Computed values

* TaNbMo6 (Amm2): SOGGA DOS near E$_{F}$ (about ±0.2 eV) 0.498 states/eV per atom